Computed values

rSCAN gives a (100) slab of orthorhombic ordered Ga0.5Al0.5P in Pmn2_1 (7.7-Å-thick slab) an ionisation energy of 6.05 eV.